DFT results

1. uncoated GaN(10-10) substrate, ordered monolayer of the amine C12H27N (R-NH2 → RNH2*, R = dodecyl), coverage 4.06 molecules nm⁻², 2 per surface cell: rev-vdW-DF2 (remark: this kind of calculation missed its lab check; such tilts were far too large; protons moved, so the layer isn't quite the equation's product) average tail tilt angle from the surface normal 46 deg